DFT results

DFT-r2SCAN gives U$_3$N$_5$ in Cmcm a density of 9.65 g/cm3, a formation energy with respect to competing phases of 109 meV/atom and an atomisation energy per atom of 6.60 eV/atom. r²SCAN+U gives NiPdO3 in R-3 a formation energy per atom of -0.86 eV/atom. DFT-r2SCAN predicts that the tetragonal scheelite bismuth orthovanadate (0 0 1) surface has a surface energy of 0.43 J/m2. r²SCAN+DMFT at 600 K with J = 0.4 eV and a fixed double counting, paramagnetic gives LiNbFeGa in F-43m (j: 0.4, double counting: fixed, bands: r2scan, kelvin: 600) a DMFT spectral gap in the paramagnetic state of 0.0 eV, a DMFT mass renormalization of 1.43, a γ per formula unit (DMFT) of 13.5 mJ/(mol K²), a largest PM-state long-lived site magnetic moment along one axis calculated with DMFT of 0.44 μ_B and a largest equal-time local moment along one axis in DMFT of 1.70 μ_B. In the lab, GeTeS (β) shows a density of 4.7 g/cm³ (after shock compression). r²SCAN+rVV10 gives GeTeS in P21/c a density of 4.42 g/cm3, a formation energy with respect to competing phases of 4 meV/atom and an atomisation energy per atom of 3.43 eV/atom. DFT-HSE06 predicts that BaBiMgOsO$_6$ in R3 has an average volume per atom of 13.2 Å3/atom. DFT-r2SCAN gives HfZn$_3$ in Cmcm a density of 9.93 g/cm3, a formation energy with respect to competing phases of 11 meV/atom and a DOS at E$_F$ of 0.30 per eV per atom. the learned potential PET-MAD, at its own relaxed structure and not DFT's predicts that Zr$_2$SiN$_4$ in Fd-3m has an equilibrium volume predicted by a machine-learned interatomic potential of 11.79 Å3/atom, a formation energy from a machine learning potential at its own optimized geometries of -1.402 eV/atom and a MLIP energy above competing phases (MLIP-relaxed structures) of 237 meV/atom.